Computed values

[HSE06] CsAsF₄ [P2₁]: computed lowest direct bandgap = 6.24 eV, computed band gap in the presence of spin-orbit coupling = 6.21 eV
[r²SCAN+rVV10] SrGeSe3 [P21/c]: VB1–VB2 splitting = 0.14 eV